formula  space group  system  functional  remark  result
hexagonal Al3CuSc3Si2  P-62m  -  DFT-r2SCAN  -  electron-phonon resistivity at 300 K 29.6 μΩ·cm
hexagonal PtTiSi  P63mc  keeping the TiCoSi lattice  DFT-PBEsol  -  electron-phonon resistivity at 300 K 29.2 μΩ·cm
tetragonal CuBaSiGe2  I4mm  -  DFT-HSE06  -  calculated band gap 0.00 eV
monoclinic Lu2YF3Br6  C2/m  +1% [001] uniaxial strain  r2SCAN+D3(BJ)  -  unit cell dimension a 5.830 Å; lattice parameter b 12.90 Å; c 9.192 Å; crystal density 4.860 g cm⁻³; ⟨d_NN⟩ 2.438 Å; distance from fluorine to the closest atom in its first coordination shell 2.118 Å
tetragonal Cr2Ba2OSe2F2  I4/mmm  -  DFT-r2SCAN  not the ground state  lowest zone-center optical phonon frequency (negative if imaginary) 59.12 cm^-1
monoclinic Au9Pt2Ni  C2/m  -  DFT (LDA)  doubtful: it includes the strain energy of another functional's geometry  ΔH_mix relative to PtAu3 (R-3m) and NiAu3 (R-3m) 3.688 meV atom⁻¹
MnAl3  Pm-3m  at 12 GPa  HISS  doubtful  cell volume per atom 14.3 Å^3/atom
tetragonal Bi2Na2O2SSe  P4mm  -  rVV10  without LO-TO splitting  top zone-centre optical mode 417 cm^-1
trigonal CaCsSbCl6  P312  -  DFT-PBEsol  -  lowest zone-center optical phonon frequency (negative if imaginary) 29.69 cm^-1; mean clamped-ion dielectric constant 2.897; long-wavelength index of refraction (isotropic average) 1.702; birefringence Δn (n_e − n_o) -0.117
BeAg2SnTe2Se2  C2  -  MACE-MPA-0 (machine-learned potential)  -  K_0 43 GPa
cubic Bi4Pt3NiLa4  P-43m  -  DFT-r2SCAN  -  Γ-point frequency of the computational cell's topmost phonon branch 151.9 cm^-1; ΔH_mix relative to LaNiBi (F-43m) and LaPtBi (F-43m) 7.465 meV atom⁻¹
tetragonal gold(II) sulfate  I-4  -  DFT-HSE06  without LO-TO splitting  top zone-centre optical mode 1050 cm^-1
tetragonal Sc2S  P4/nmm  under biaxial strain of +1.5% in the (100) plane  DFT-PBEsol  -  density of states within about 0.2 eV of the Fermi energy 0.880 states/eV per atom; total energy per atom referenced to zero strain 3.358 meV atom⁻¹; mean in-plane stress σ_∥ (positive = tensile) 1.685 GPa
orthorhombic Al4RhW3  Cmmm  -  DFT-r2SCAN  -  formation enthalpy -0.18 eV per atom
Sc2Pd2ZnAu  Amm2  -  HSE12s  -  calculated band gap 0.00 eV
In2GaTe3  P-3m1  +2% biaxial strain in the (0001) plane, other dimensions held  DFT-HSE06  -  density of states within about 0.2 eV of the Fermi energy 0.400 states/eV per atom